Calculated properties

When Rb2In2S5 (space group C2/c) is calculated with r²SCAN+rVV10, the crystallographic density Dx is 3.37 g/cm3 and the energy of cohesion is 3.43 eV per atom.
When Rh2Ba (space group Imma, No. 74) is calculated with r²SCAN, the crystallographic density Dx is 8.52 g/cm3, the energy relative to competing phases is 218 meV/atom, the energy of cohesion is 4.24 eV per atom and the DOS at EF is 1.01 per eV per atom.
When Hf4Ir2Ga16H (space group I4mm) (no spin) is calculated with r²SCAN, the atomic volume is 16.3 Å3/atom.
When Zn4B6O13 (space group I-43m, No. 217) is calculated with r²SCAN, the formation energy is -2.31 eV per atom.
We ran r²SCAN on the Al2RaGe2(20-21) surface (space group P-3m1, No. 164) and found that its E_surf is 0.66 J m-2.
We ran r²SCAN+rVV10 on the PdBa(010) surface (space group Cmcm, No. 63) and found that its work function φ is 2.17 eV.
When YPt6B2 (space group R-3m) is calculated with r²SCAN, the formation energy is -0.71 eV per atom.
We ran r²SCAN, with faces that a learned potential relaxed and DFT didn't on TmBO3 (space group Cmcm, No. 63) and found that its E_f (5 nm NP, from slabs relaxed by MLIP, not DFT) is -3.334 eV per atom.
We ran r²SCAN on AlPbF5 (space group P2/c, No. 13) and found that its atomic volume is 12.6 Å3/atom.
When the FeOCl-type ZrNCl(001) surface is calculated with r²SCAN+rVV10, the E_surf is 0.11 J m-2.
When Dy6Ni16Si7 (space group Fm-3m) (compare: mixture) is calculated with LDA against the same mixture, the ΔE_LDA vs. competing-phase mixture is 16 meV/atom.
We ran PBEsol on InP: the InP(110) surface with 2 O and 2 H added, and 3 In removed, structure 99c928 and found that its E − E_start is -2.70 eV.
We ran r²SCAN on the AlPtLi2(331) surface (space group F-43m, No. 216) and found that its E_surf is 1.05 J m-2.
We ran r²SCAN on RhZn (space group Pm-3m) and found that its formation energy is -0.44 eV per atom.
We ran PBE on Ru2Y (space group Fd-3m, No. 227) and found that its formation energy is -0.27 eV per atom.
When GaSbO4 (space group Cmmm, No. 65) is calculated with HSE06, the theoretical direct gap Eg^dir is 2.68 eV.